Calculated properties

ωB97X-D3(BJ) run on MoCl5···SiHCl reactant complex on the gas-phase insertion pathway to Mo(SiHCl2)Cl4, multiplicity: doublet finished: r_Mo–Cl (bond cleaved in the reaction) = 2.58 angstrom, Mayer bond order for the molybdenum–chlorine bond that undergoes cleavage in the reaction = 0.50, r(Mo–Si) for the bond made in the reaction = 3.16 angstrom, Mo-Si MBO (bond formed on reaction) = 0.25, r(Si–Cl) for the bond made in the reaction = 2.19 angstrom, Si-Cl MBO (bond formed on reaction) = 0.83